BaCaIrAgN [Imma], (001)-plane biaxial strain: +1% / DFT (r2SCAN) / average DOS within approximately ±0.2 eV of the Fermi level 0.401 states/eV per atom / strain energy 2.756 meV atom⁻¹ / mean in-plane normal stress in the tension-positive convention 1.948 GPa